* rhombohedral RbLuSe2(10-14) grown on wurtzite-derived Zn2PN3(100): r²SCAN+rVV10 work of interfacial separation 0.818 J/m^2, d_min (film–substrate) 2.33 angstrom, interfacial dipole energy -0.896 eV
* YOI/phosphorene van der Waals heterostructure: r²SCAN+rVV10 with HSE06 band edges conduction band offset of YOI with respect to phosphorene 1.40 eV
* cubic Ir(111) grown on vacancy-ordered double perovskite Cs2ZrCl6(111): r²SCAN+rVV10 d_min (film–substrate) 3.07 angstrom, interfacial dipole energy 1.35 eV
* Mo2Ni6P3 (Pmmn): r2SCAN meta-GGA calculated band gap Eg 0.00 eV
* 2L-TaTe4I: r²SCAN+rVV10 interlayer normal stiffness 40.2 GPa/nm, tangential stiffness 10.4 GPa/nm, vdW gap between facing atomic planes 2.35 angstrom
* L12 DyAl3: r2SCAN meta-GGA enthalpy of formation -0.46 eV/atom
* fcc Au(111) grown on cubic GaP(111)A, coincidence cell 2: r²SCAN+rVV10 d_min (film–substrate) 2.35 angstrom, interfacial dipole energy -0.0871 eV
* Fm-3m Au(100) on Pm-3m Na3OCl(100): r²SCAN+rVV10 d_min (film–substrate) 2.20 angstrom, interfacial dipole energy 2.21 eV
* Al on InAlP2(110): r²SCAN with HSE06 band edges (remark: this method failed a lab check: a barrier's change between two contacts on one III–V crystal; this method failed a lab check: a barrier's change between two nitrides or other such compounds on Si or Ge) electron Schottky barrier 1.03 eV, hole Schottky barrier 1.21 eV
* fcc Ag(110) contact on zircon-type CaCrO4(100): r²SCAN+rVV10 with HSE06 band edges (remark: this method failed a lab check: a barrier's change between two metals on one substrate) electron Schottky barrier 0.272 eV, hole Schottky barrier 3.29 eV
* fcc Pt(100) grown on rock-salt ThP(100): r²SCAN+rVV10 work of interfacial separation 4.01 J/m^2, d_min (film–substrate) 2.33 angstrom, Φ(Pt) − Φ(ThP) 2.91 eV
* cubic YH2(111) grown on trigonal La2O2S(0001): r²SCAN+rVV10 d_min (film–substrate) 2.23 angstrom, interfacial dipole energy 0.972 eV
* Ni(111) bonded to Sr-terminated orthorhombic perovskite-type SrSnO3(010): r²SCAN+rVV10 with HSE06 band edges electron Schottky barrier 0.500 eV
* cubic SrS(100) grown on cubic PbS(100), coincidence cell 2: r²SCAN+rVV10 work of interfacial separation 0.439 J/m^2, d_min (film–substrate) 3.01 angstrom, interfacial dipole energy -0.579 eV
* cubic CoSi(100) contact on orthorhombic BaBr2(100): r²SCAN+rVV10 with HSE06 band edges (remark: this method failed a lab check: a barrier's change between two metals on one substrate) electron Schottky barrier 2.34 eV, hole Schottky barrier 2.85 eV
* P63/mcm Ta5N6(0001) on Fm-3m Cu(111), fit 3: r²SCAN+rVV10 work of interfacial separation 2.64 J/m^2, d_min (film–substrate) 2.52 angstrom, Φ(Ta5N6) − Φ(Cu) -0.977 eV